formula  system  method  remark  log10 D (cm²/s) at 100 °C, E_F at the CBM, with trapping in charge state 0  log10 D (cm²/s) at 200 °C, E_F at the CBM, with trapping in charge state 0  log10 D (cm²/s) at 300 °C, E_F at the CBM, with trapping in charge state 0  log10 D (cm²/s) at 400 °C, E_F at the CBM, with trapping in charge state 0
V_O in low-density a-InGaZnO4 (5.53 g/cm³)  168-atom sample no. 4  HSE06 + transition-state theory with r²SCAN prefactors  a learned potential made the glass; not checked against measurements; corrected for the glass's own relaxation  -22.3  -17.5  -14.3  -12.0